Computed values

AuCo2V2 in P4/mbm / GGA-PBEsol / theoretical Eg: 0.00 eV
Mg2RuGa in P63/mmc, (10-10) surface, 14.9 Å film / HSE / WF: 3.58 eV
GeO6Ta2 in Cc, substitutional sulfur impurity at the oxygen site (SO) (site 4 of 6), on 1 of 24 sublattice sites / SevenNet-l3i5 (machine-learned potential) / substitutional energy: 4.49 eV
O5Ta2 in Pmmn, substitutional platinum impurity at the tantalum site (PtTa), 25% Pt doping / PBEsol+SOC (remark: doubtful) / total spin magnetic moment of the cell: 0.139 μB / largest on-site spin moment: 0.065 μB / maximum on-site orbital magnetic moment (absolute value): 0.012 μB